Computed values

Compound; System; Functional; Remark; Result
4H-SiC(1-100) with an overlayer of SiO2; "C atom (bonded to 1 C at 1.46 Å and 3 Si at 1.89 to 1.91 Å; bonded to the added C; 0.3 Å into the 4H-SiC from the interface) at interstitial C (charge -1; spin moment 1 μB; 1.1 Å into the amorphous SiO2 from the interface) in a stack"; PBEsol ΔSCF on HSE06 geometries; "atoms' shifts narrowly missed their lab check; one small model of the interface; the mean of any spin-split line; includes a wider rearrangement of the stack; atoms move off their sites"; core-level C 1s binding-energy shift (relative to the same atom without the defect) -1.14 eV
La-doped polar orthorhombic HfO2 (Pca2₁) with La on 6.25% of cation sites and charge-compensating vacancies on 1.56% of O sites; (111) film at +2% biaxial strain, one quasi-random Hf30La2O63 cell, uniform polarization reversal with oxygen crossing the cation planes, through Pbcm; r2SCAN+rVV10; not checked against measurements; "switching barrier 160.9 meV per formula unit; energy of the reversed state relative to the start, with the dopants left in place 0.9 meV per formula unit; spontaneous polarization (half the charge switched along c) 69.9 μC/cm²; spontaneous polarization (normal to the film) 39.8 μC/cm²"
α-cristobalite SiO2(101) surface with 4.9 single silanol groups per nm²; gain peak (mostly the O-H stretch of weakly hydrogen-bonded OH bonded to Si) in the infrared difference spectrum (after less before, reacting groups only, field normal to the surface, 20 cm-1 line width) of the step O-SiMe3* + ZrCl4 → O-ZrCl3* + SiMe3Cl (earlier: SiMe3(NMe2) binds at O-H and loses NMe2 as HNMe2), 1.6 nm² cell; r2SCAN+rVV10; "such values missed their lab check in r2SCAN+rVV10; the product may have lower forms"; harmonic wavenumber 3775 cm-1
Si; bismuth–sulfur complex (BiSi–SSi), net spin 0 μB at charge +1 and 1 μB at charge 0; HISS; "it has rearranged away from the named sites; this method missed its lab check"; "transition level above valence band (+1/0) 1.33 eV; transition level below conduction band (+1/0) 0.08 eV"